Q: What does r²SCAN+rVV10 shifted to the HSE06 gap give for TlCdTeCl (P3m1)?
A: The calculated absorption edge offset above Eg is 0.07 eV, the optical absorption edge at 10 μm⁻¹ (direct transitions only) is 3.16 eV, the α_dir(589 nm) is 0.00 per μm and the ideal solar cell efficiency for a 0.5 μm thick absorber with direct absorption only is 11.6 %.

Task: estimate the r²SCAN+U shifted to the HSE06 gap result for NpNiErO6 (P-31c) (remark: 4f levels left out).
Answer: calculated absorption edge offset above Eg 0.04 eV, optical absorption edge at 10 μm⁻¹ (direct transitions only) 3.42 eV, α_dir(589 nm) 0.00 per μm and ideal solar cell efficiency for a 0.5 μm thick absorber with direct absorption only 7.2 %

Q: What does r²SCAN shifted to the HSE06 gap give for RuBiY2O8 (Cmmm)?
A: The calculated absorption edge offset above Eg is 0.05 eV, the optical absorption edge at 10 μm⁻¹ (direct transitions only) is 2.72 eV, the α_dir(589 nm) is 1.6 per μm and the ideal solar cell efficiency for a 0.5 μm thick absorber with direct absorption only is 21.0 %.

Task: estimate the r²SCAN+rVV10 shifted to the HSE06 gap result for Nb3AtBr7 (P3m1).
Answer: calculated absorption edge offset above Eg 0.08 eV, optical absorption edge at 10 μm⁻¹ (direct transitions only) 1.22 eV, α_dir(589 nm) 3.4 per μm and ideal solar cell efficiency for a 0.5 μm thick absorber with direct absorption only 28.1 %

Q: What does r²SCAN shifted to the HSE06 gap give for α-ZnP2 (P43212)?
A: The calculated absorption edge offset above Eg is 0.48 eV, the optical absorption edge at 10 μm⁻¹ (direct transitions only) is 3.02 eV, the α_dir(589 nm) is 0.00 per μm and the ideal solar cell efficiency for a 0.5 μm thick absorber with direct absorption only is 8.6 %.

Task: estimate the r²SCAN+rVV10 shifted to the HSE06 gap result for ErCsGeSe3 (P21/m) (remark: 4f levels left out).
Answer: calculated absorption edge offset above Eg 0.15 eV, optical absorption edge at 10 μm⁻¹ (direct transitions only) 2.30 eV, α_dir(589 nm) 2.3 per μm and ideal solar cell efficiency for a 0.5 μm thick absorber with direct absorption only 25.2 %

Q: What does r²SCAN+rVV10 shifted to the HSE06 gap give for K4Na2BiAs (P-6m2)?
A: The calculated absorption edge offset above Eg is 0.33 eV, the optical absorption edge at 10 μm⁻¹ (direct transitions only) is 1.93 eV, the α_dir(589 nm) is 19 per μm and the ideal solar cell efficiency for a 0.5 μm thick absorber with direct absorption only is 10.9 %.

Task: estimate the r²SCAN+rVV10 shifted to the HSE06 gap result for C13H14N2O (P-1).
Answer: calculated absorption edge offset above Eg 0.11 eV, optical absorption edge at 10 μm⁻¹ (direct transitions only) 2.71 eV, α_dir(589 nm) 0.00 per μm and ideal solar cell efficiency for a 0.5 μm thick absorber with direct absorption only 8.3 %

Q: What does r²SCAN shifted to the HSE06 gap give for PuNa2O4 (Pbam)?
A: The calculated absorption edge offset above Eg is 0.00 eV, the optical absorption edge at 10 μm⁻¹ (direct transitions only) is 2.54 eV, the α_dir(589 nm) is 0.00 per μm and the ideal solar cell efficiency for a 0.5 μm thick absorber with direct absorption only is 11.3 %.

Task: estimate the r²SCAN+rVV10 shifted to the HSE06 gap result for Ga4NdNaSe8 (Fddd) (remark: 4f levels left out).
Answer: calculated absorption edge offset above Eg 0.52 eV, optical absorption edge at 10 μm⁻¹ (direct transitions only) 3.50 eV, α_dir(589 nm) 0.00 per μm and ideal solar cell efficiency for a 0.5 μm thick absorber with direct absorption only 4.9 %

Task: estimate the r²SCAN+rVV10 shifted to the HSE06 gap result for InBaRbP2 (C2/m).
Answer: calculated absorption edge offset above Eg 0.10 eV, optical absorption edge at 10 μm⁻¹ (direct transitions only) 2.22 eV, α_dir(589 nm) 8.9 per μm and ideal solar cell efficiency for a 0.5 μm thick absorber with direct absorption only 28.1 %

Q: What does r²SCAN+rVV10 shifted to the HSE06 gap give for In3BiSe6 (P21/m)?
A: The calculated absorption edge offset above Eg is 0.26 eV, the optical absorption edge at 10 μm⁻¹ (direct transitions only) is 2.29 eV, the α_dir(589 nm) is 4.5 per μm and the ideal solar cell efficiency for a 0.5 μm thick absorber with direct absorption only is 22.3 %.